Formula & Space group & Method & r2SCAN spin splitting at the valence band maximum [meV] & Rashba parameter at the VBM (r2SCAN) [eV Å] & Spin splitting at the bottom of the conduction band with the r2SCAN meta-GGA [meV] & Rashba parameter at the conduction band minimum (r2SCAN) [eV Å] & Valley splitting at the valence band maximum (r2SCAN) [meV] \\
\hline
rubidium lead oxide (Rb$_2$Pb$_2$O$_3$) & R$\bar{3}$m & r2SCAN with spin-orbit coupling & 0.000 & 0.00 & 0.000 & 0.00 & 0.000 \\